Calculated properties

compound, space group, method, remark, "energy of mixing ΔE_mix (reference states: Hf3In4 and Zr3In4, both in space group P4/mbm) [meV per atom]"
Hf2ZrIn4, "P4/mbm, No. 127", WC, doubtful: it includes the strain energy of another functional's geometry, 16.02